Formula	Symmetry	Case	Theory	Remark	Axial ⁴⁷Ti hyperfine coupling b (A∥ = a + 2b) [MHz]
4H-SiC	P63mc	N on C's site next to Ti on Si's site, 4H polytype, charge 0, spin 1/2, on the hexagonal site of C and the quasi-cubic site of Si, about Cs symmetry, nucleus: Ti with 3 C at 2.01 to 2.13 Å and 1 N at 2.11 Å, part of the defect and with the most spin	r2SCAN on HSE06 geometries	transition-metal guests' couplings missed their lab check; the orbital term is left out, and may be large; in a test radical the isotropic part was over 25% off the all-electron value	11.3
m-ZrO2	-	Ti substituting for Zr (Ti_Zr), charge -1, spin 1/2, about C1 symmetry, nucleus: Ti with 7 O at 2.03 to 2.34 Å, part of the defect and with the most spin	PBEsol on HSE06 geometries	transition-metal guests' couplings missed their lab check; the orbital term is left out, and may be large	14.2
polar orthorhombic HfO2	Pca21, orthorhombic	defect pair of F substituting for O and Ti substituting for Hf (F_O–Ti_Hf), charge 0, spin 1/2, on the O site with 3 Hf at a mean 2.10 Å, about C1 symmetry, nucleus: Ti with 6 O at 2.04 to 2.39 Å and 1 F at 2.15 Å, part of the defect and with the most spin	HSE06	transition-metal guests' couplings missed their lab check; the electron may be partly the host's own; the orbital term is left out, and may be large	18.2
rutile (TiO2)	-	Pd substituting for Ti (Pd_Ti), charge -2, spin 1, about D2h symmetry, nucleus: Ti with 6 O at 1.86 to 2.00 Å, 3.57 Å from the atom with the most spin, mean of 4 alike	DD-PBE0 on HSE06 geometries	hardly checked against measurements for such a metal; the orbital term is left out, and may be large	0.35
periclase (MgO)	-	defect pair of Ga substituting for Mg and Ti substituting for Mg (Ga_Mg–Ti_Mg), charge 0, spin 1/2, about C2v symmetry, nucleus: Ti with 6 O at 2.05 to 2.34 Å, part of the defect and with the most spin	PBEsol on HSE06 geometries	transition-metal guests' couplings missed their lab check; this charge is never the stable one; the orbital term is left out, and may be large	14.2
wurtzite AlN	-	defect pair of Ge substituting for Al and Ti substituting for Al (Ge_Al–Ti_Al), charge -1, spin 1/2, about Cs symmetry, nucleus: Ti with 4 N at 1.88 to 2.20 Å and 1 Ge at 2.62 Å, part of the defect and with the most spin	PBEsol on HSE06 geometries	transition-metal guests' couplings missed their lab check; the orbital term is left out, and may be large	11.5